Simulation summary

RbK2Tl3I6 (C2/m) by hybrid DFT (HSE06) => calculated least direct gap 3.77 eV, calculated band gap with spin-orbit coupling 3.39 eV, calculated least direct gap with spin-orbit coupling 3.39 eV
Sr2Ag2Sn (P4/mbm) by DFT (r2SCAN) => colour CIELAB (L*) 78, colour CIELAB (a*) 5, colour CIELAB (b*) 4, colour CIELAB (C*) 7
RbYTe2O8 (C2/c) by DFT (r2SCAN) => electrons per atom (filled shells, Rb 4p) 6.0, band centre from the valence band top (filled shells, Rb 4p) -7.78 eV, electrons per atom (filled shells, Y 4d) 1.1, band centre from the valence band top (filled shells, Y 4d) -2.69 eV, electrons per atom (filled shells, Te 5s) 0.7, band centre from the valence band top (filled shells, Te 5s) -9.40 eV
Ir4Si5 (P21/m) by DFT (r2SCAN) => nearest neighbours (Ir–Si) 2.30 Å
Mn2TiF8 (C2/m) by r2SCAN+U => nearest neighbours (Ti–F) 1.85 Å, nearest neighbours (Mn–F) 2.09 Å
Sr3CuAg3 (C2/m) by DFT (r2SCAN) => electrons per atom (filled shells, Cu 3d) 9.9, band centre from the Fermi level (filled shells, Cu 3d) -2.64 eV, electrons per atom (filled shells, Ag 4d) 9.9, band centre from the Fermi level (filled shells, Ag 4d) -5.07 eV
MgHfPdPt (F-43m) by DFT (r2SCAN) => interband ε2 (3 eV) 7.2, interband ε2 (5 eV) 8.7
TlCuPdF5 (Imma) by r2SCAN+U => field gradient Vzz (Tl) 8.44 ×10²¹ V/m², field gradient's asymmetry (Tl) 0.70, field gradient Vzz (Cu) 29.2 ×10²¹ V/m², field gradient's asymmetry (Cu) 0.05, quadrupole coupling size (Cu) 156 MHz, highest NQR line (Cu) 77.8 MHz
Na3HoBr6 (R3) by hybrid DFT (HSE06) (remark: 4f levels left out) => calculated band gap 5.80 eV
Ca2Au3Al4Si (P-4m2) by DFT (r2SCAN) => colour CIELAB (L*) 79, colour CIELAB (a*) 4, colour CIELAB (b*) 4, colour CIELAB (C*) 6
A15 Nb3Pb by DFT (r2SCAN) => mean Bader charge (Nb) 0.34 e, mean Bader charge (Pb) -1.01 e
CaLaAgS3 (Cmcm) by DFT (r2SCAN) => electron mass (along a) 0.65 m_e, electron mass (along c) 1.7 m_e, electron mass (along b) 2.4 m_e